First-principles data

compound & symmetry & theory & result \\
\hline
AcMgH$_{5}$ & Cmcm, no. 63 & DFT (r2SCAN) & field gradient Vzz (Ac) -15.8 ×10²¹ V/m²; field gradient's asymmetry (Ac) 0.52; field gradient Vzz (Mg) 0.91 ×10²¹ V/m²; field gradient's asymmetry (Mg) 0.89; quadrupole coupling size (Mg) 4.36 MHz; highest NQR line (Mg) 1.18 MHz \\
La5Rh3Ga2 & I213 & DFT (r2SCAN) & field gradient Vzz (Rh) 16.1 ×10²¹ V/m²; field gradient's asymmetry (Rh) 0.86; field gradient Vzz (Ga) 2.75 ×10²¹ V/m²; field gradient's asymmetry (Ga) 0.00; quadrupole coupling size (Ga) 11.4 MHz; highest NQR line (Ga) 5.68 MHz \\
CsRe(PO$_{4}$)$_{2}$ & P$\bar{3}$, no. 147 & DFT (r2SCAN) & field gradient Vzz (Cs) 7.10 ×10²¹ V/m²; field gradient's asymmetry (Cs) 0.00; quadrupole coupling size (Cs) 0.589 MHz; highest NQR line (Cs) 0.126 MHz; field gradient Vzz (Re) 28.7 ×10²¹ V/m²; field gradient's asymmetry (Re) 0.09 \\
BaAg$_{6}$Se$_{4}$ & P$\bar{6}$m2, no. 187 & DFT (r2SCAN) & field gradient Vzz (Ba) -6.26 ×10²¹ V/m²; field gradient's asymmetry (Ba) 0.00; quadrupole coupling size (Ba) 35.7 MHz; highest NQR line (Ba) 17.9 MHz \\